DFT results

Formula; Space group; Theory; Bulk modulus B0 [GPa]
orthorhombic NPZr3; #63; DFT (r2SCAN); 179